First-principles data

Within r2SCAN, Ba2MgF6 (space group I4/mmm) is found to have a conduction-band effective mass of 0.66 m_e.
Within WC, CsNaS (space group P-6m2) is found to have a conduction-band effective mass of 0.29 m_e.
Within r²SCAN+D4, Ca2MgO3 (space group P-3m1) is found to have a conduction-band effective mass of 0.68 m_e.
Within r2SCAN, Rb2AuLiSe2 (space group C2/m) is found to have a conduction-band effective mass of 0.42 m_e.
Within HSE06, CuHg2BS4 (space group I-4) is found to have a conduction-band effective mass of 0.17 m_e.
Within r2SCAN, LiSrIrH6 (space group F-43m) is found to have a conduction-band effective mass of 0.52 m_e.
CaOBr (space group C2/m) was studied in r2SCAN (remark: doubtful: two programs disagree under PBEsol), where its conduction-band effective mass equals 1.52 m_e.
CsBeCl3 (space group Cmc2_1) was studied in EV93, where its conduction-band effective mass equals 0.48 m_e.
half-Heusler HfPtGe (space group F-43m) was studied in TASK, where its conduction-band effective mass equals 0.97 m_e.
Within HLE17, GaBPSb (space group I2_12_12_1) is found to have a conduction-band effective mass of 0.35 m_e.
Sc2Ti4O11 (space group C2/m) was studied in r2SCAN (remark: doubtful), where its conduction-band effective mass equals 2.10 m_e.
K2HgSiSe4 (space group I-42m) was studied in LDA (remark: doubtful), where its conduction-band effective mass equals 0.44 m_e.
Mg2CdZnS4 (space group I-42m) was studied in PBEsol+D3(BJ)+U, where its conduction-band effective mass equals 0.21 m_e.
Within r2SCAN, Zn2Hg2Se2STe (space group Pm) (remark: doubtful: the gap is so narrow that the bands may be inverted) is found to have a conduction-band effective mass of 0.05 m_e.
MgTlSbCl6 (space group P312) was studied in r2SCAN (remark: doubtful), where its conduction-band effective mass equals 1.21 m_e.
Within LDA, AgZn2AlSe2S2 (space group Fmm2) is found to have a conduction-band effective mass of 0.15 m_e.